Formula	Space group	Case	Functional	Result
4H-SiC	P63mc	Ir on Si's site, 4H polytype, charge -2, spin 3/2, on the hexagonal site of Si, about C3v symmetry, nucleus: C with 4 Si at 1.86 to 1.91 Å, 4.77 Å from the atom with the most spin, mean of 6 alike	HSE06	¹³C isotropic hyperfine parameter a_iso 7.88 MHz; ¹³C anisotropic hyperfine parameter b (A∥ = a + 2b) 0.81 MHz; Voronoi spin population of the atom 0.022 electrons; s contribution to the site's PAW-sphere spin magnetisation 0.004 electrons; l = 1 component of the spin population in the atom's PAW sphere 0.011 electrons
cubic diamond (carbon)	-	Be on a lattice site, charge +1, spin 3/2, about Td symmetry, nucleus: C with 3 C at 1.51 Å and 1 Be at 1.70 Å, 1.7 Å from the atom with the most spin, mean of 4 alike	DD-PBE0 on HSE06 geometries	¹³C isotropic hyperfine parameter a_iso 14.0 MHz; ¹³C anisotropic hyperfine parameter b (A∥ = a + 2b) 11.2 MHz; Voronoi spin population of the atom 0.274 electrons